{"compound": "La2O7SrW", "space_group": "No. 14", "method": "G₀W₀@r²SCAN, before the exciton", "calculated G₀W₀ quasiparticle gap (excitonic effects neglected) [eV]": 5.12}
{"compound": "K2NiF4-type Ca2GeO4", "space_group": "I4/mmm", "method": "G₀W₀@r²SCAN, before the exciton", "calculated G₀W₀ quasiparticle gap (excitonic effects neglected) [eV]": 5.86}
{"compound": "GeH3N2NaO3Rb4", "space_group": "No. 15", "method": "G₀W₀@r²SCAN, before the exciton", "calculated G₀W₀ quasiparticle gap (excitonic effects neglected) [eV]": 4.61}
{"compound": "CaMgNbO6Y", "space_group": "No. 4", "method": "G₀W₀@r²SCAN, before the exciton", "calculated G₀W₀ quasiparticle gap (excitonic effects neglected) [eV]": 6.10}
{"compound": "CdHf2O6Sr", "space_group": "No. 63", "method": "G₀W₀@r²SCAN, before the exciton", "calculated G₀W₀ quasiparticle gap (excitonic effects neglected) [eV]": 5.11}
{"compound": "Be2AlPN4", "space_group": "Pnma", "method": "G₀W₀@r²SCAN, before the exciton", "calculated G₀W₀ quasiparticle gap (excitonic effects neglected) [eV]": 7.47}